At the r²SCAN + spin-orbit coupling + Boltzmann transport with a constant mean free path level, Rb4Au7Sn2 (space group R-3m) (r2SCAN structure) (remark: not checked against measurements) shows a relative resistivity change in a transverse magnetic field (orbital effect, averaged over three axes, B times mean free path of 100 T nm) of 1.4 %, a relative resistivity change in a transverse magnetic field (orbital effect, averaged over three axes, B times mean free path of 1000 T nm) of 36 %, a longitudinal orbital magnetoresistance Δρ/ρ at Bℓ = 100 T nm, averaged over three axes of 0.93 % and a longitudinal orbital magnetoresistance Δρ/ρ at Bℓ = 1000 T nm, averaged over three axes of 27 %.

According to r²SCAN + spin-orbit coupling + Boltzmann transport with a constant mean free path, rock salt hafnium monocarbide (space group #225) (r2SCAN structure) (remark: not checked against measurements) has a relative resistivity change in a transverse magnetic field (orbital effect, averaged over three axes, B times mean free path of 100 T nm) of 1.4 %, a relative resistivity change in a transverse magnetic field (orbital effect, averaged over three axes, B times mean free path of 1000 T nm) of 63 %, a longitudinal orbital magnetoresistance Δρ/ρ at Bℓ = 100 T nm, averaged over three axes of 0.12 % and a longitudinal orbital magnetoresistance Δρ/ρ at Bℓ = 1000 T nm, averaged over three axes of 2.4 %.

At the PBEsol + Boltzmann transport with a constant mean free path level, LaZn4 (space group #63) (r2SCAN structure, axes c < a < b) (remark: not checked against measurements) shows a relative resistivity change in a transverse magnetic field (orbital effect, averaged over three axes, B times mean free path of 100 T nm) of 3.2 %, a relative resistivity change in a transverse magnetic field (orbital effect, averaged over three axes, B times mean free path of 1000 T nm) of 57 %, a longitudinal orbital magnetoresistance Δρ/ρ at Bℓ = 100 T nm, averaged over three axes of 1.4 % and a longitudinal orbital magnetoresistance Δρ/ρ at Bℓ = 1000 T nm, averaged over three axes of 19 %.

According to r²SCAN + Boltzmann transport with a constant mean free path, La2AuP2O (space group C2/m) (r2SCAN structure, axes b < c < a) (remark: not checked against measurements; its Fermi surface is small, so slight doping could change this greatly; it has a gap, or nearly one, in some functional, so may be no metal) has a relative resistivity change in a transverse magnetic field (orbital effect, averaged over three axes, B times mean free path of 100 T nm) of 5.0 %, a relative resistivity change in a transverse magnetic field (orbital effect, averaged over three axes, B times mean free path of 1000 T nm) of 250 %, a longitudinal orbital magnetoresistance Δρ/ρ at Bℓ = 100 T nm, averaged over three axes of 0.51 % and a longitudinal orbital magnetoresistance Δρ/ρ at Bℓ = 1000 T nm, averaged over three axes of 3.4 %.

According to r²SCAN + spin-orbit coupling + Boltzmann transport with a constant mean free path, hcp cesium (r2SCAN structure) (remark: not checked against measurements) has a relative resistivity change in a transverse magnetic field (orbital effect, averaged over three axes, B times mean free path of 100 T nm) of 0.89 %, a relative resistivity change in a transverse magnetic field (orbital effect, averaged over three axes, B times mean free path of 1000 T nm) of 12 %, a longitudinal orbital magnetoresistance Δρ/ρ at Bℓ = 100 T nm, averaged over three axes of 0.042 % and a longitudinal orbital magnetoresistance Δρ/ρ at Bℓ = 1000 T nm, averaged over three axes of 0.59 %.

At the r²SCAN + spin-orbit coupling + Boltzmann transport with a constant mean free path level, LuNiAl (space group #189) (r2SCAN structure) (remark: not checked against measurements) shows a relative resistivity change in a transverse magnetic field (orbital effect, averaged over three axes, B times mean free path of 100 T nm) of 2.4 %, a relative resistivity change in a transverse magnetic field (orbital effect, averaged over three axes, B times mean free path of 1000 T nm) of 54 %, a longitudinal orbital magnetoresistance Δρ/ρ at Bℓ = 100 T nm, averaged over three axes of 1.2 % and a longitudinal orbital magnetoresistance Δρ/ρ at Bℓ = 1000 T nm, averaged over three axes of 25 %.

According to HSE06 + Boltzmann transport with a constant mean free path, Ca6Cu2Sn7 (space group #12) (r2SCAN structure, axes b < c < a) (remark: not checked against measurements) has a relative resistivity change in a transverse magnetic field (orbital effect, averaged over three axes, B times mean free path of 100 T nm) of 3.4 %, a relative resistivity change in a transverse magnetic field (orbital effect, averaged over three axes, B times mean free path of 1000 T nm) of 80 %, a longitudinal orbital magnetoresistance Δρ/ρ at Bℓ = 100 T nm, averaged over three axes of 1.8 % and a longitudinal orbital magnetoresistance Δρ/ρ at Bℓ = 1000 T nm, averaged over three axes of 23 %.

According to LAK + Boltzmann transport with a constant mean free path, Nb3Te4 (space group #176) (r2SCAN structure) (remark: not checked against measurements; without dispersion, so weakly bound layers or chains may lie too far apart) has a relative resistivity change in a transverse magnetic field (orbital effect, averaged over three axes, B times mean free path of 100 T nm) of 2.0 %, a relative resistivity change in a transverse magnetic field (orbital effect, averaged over three axes, B times mean free path of 1000 T nm) of 83 %, a longitudinal orbital magnetoresistance Δρ/ρ at Bℓ = 100 T nm, averaged over three axes of 1.0 % and a longitudinal orbital magnetoresistance Δρ/ρ at Bℓ = 1000 T nm, averaged over three axes of 26 %.

According to r²SCAN + spin-orbit coupling + Boltzmann transport with a constant mean free path, Mg2Rh5GeB2 (space group #127) (r2SCAN structure) (remark: not checked against measurements) has a relative resistivity change in a transverse magnetic field (orbital effect, averaged over three axes, B times mean free path of 100 T nm) of 6.3 %, a relative resistivity change in a transverse magnetic field (orbital effect, averaged over three axes, B times mean free path of 1000 T nm) of 130 %, a longitudinal orbital magnetoresistance Δρ/ρ at Bℓ = 100 T nm, averaged over three axes of 2.0 % and a longitudinal orbital magnetoresistance Δρ/ρ at Bℓ = 1000 T nm, averaged over three axes of 29 %.

At the r²SCAN + Boltzmann transport with a constant mean free path level, AlB2-type VB2 (space group P6/mmm) (r2SCAN structure) (remark: not checked against measurements) shows a relative resistivity change in a transverse magnetic field (orbital effect, averaged over three axes, B times mean free path of 100 T nm) of 0.37 %, a relative resistivity change in a transverse magnetic field (orbital effect, averaged over three axes, B times mean free path of 1000 T nm) of 17 %, a longitudinal orbital magnetoresistance Δρ/ρ at Bℓ = 100 T nm, averaged over three axes of 0.17 % and a longitudinal orbital magnetoresistance Δρ/ρ at Bℓ = 1000 T nm, averaged over three axes of 8.9 %.

According to r²SCAN + Boltzmann transport with a constant mean free path, Rh2Ga9 (space group #14) (r2SCAN structure, axes b < a < c) (remark: not checked against measurements) has a relative resistivity change in a transverse magnetic field (orbital effect, averaged over three axes, B times mean free path of 100 T nm) of 3.5 %, a relative resistivity change in a transverse magnetic field (orbital effect, averaged over three axes, B times mean free path of 1000 T nm) of 65 %, a longitudinal orbital magnetoresistance Δρ/ρ at Bℓ = 100 T nm, averaged over three axes of 1.7 % and a longitudinal orbital magnetoresistance Δρ/ρ at Bℓ = 1000 T nm, averaged over three axes of 27 %.

According to r²SCAN + Boltzmann transport with a constant mean free path, monoclinic Ni4B3 (r2SCAN structure, axes b < a < c) (remark: not checked against measurements) has a relative resistivity change in a transverse magnetic field (orbital effect, averaged over three axes, B times mean free path of 100 T nm) of 1.9 %, a relative resistivity change in a transverse magnetic field (orbital effect, averaged over three axes, B times mean free path of 1000 T nm) of 47 %, a longitudinal orbital magnetoresistance Δρ/ρ at Bℓ = 100 T nm, averaged over three axes of 1.2 % and a longitudinal orbital magnetoresistance Δρ/ρ at Bℓ = 1000 T nm, averaged over three axes of 24 %.